Calculated properties

Within DFT (r2SCAN), an In atom (bonded to 6 O; 2.98 Å from the defect) at interstitial H (charge +1; as a hydroxyl; nearest metals In at 2.4 Å, In at 2.4 Å, In at 2.7 Å, Ga at 2.7 Å and Ga at 2.9 Å) in amorphous In-Ga oxide (In:Ga = 2:1) (remark: such values missed their lab check, which had only other elements; a learned potential made the glass) is found to have a quadrupole coupling constant C_Q of ¹¹⁵In of 123 MHz and a η_Q of 0.35.

Within r2SCAN with semicore states, an In atom (bonded to 6 O at 2.07 to 2.41 Å) in amorphous In-Ga-Zn oxide (In:Ga:Zn = 3:2:1) (defect-free, quenched sample 8) (remark: such values missed their lab check, which had only other elements; a learned potential made the glass; the sign means little, as η is near 1) is found to have a quadrupole coupling constant C_Q of ¹¹⁵In of 215 MHz.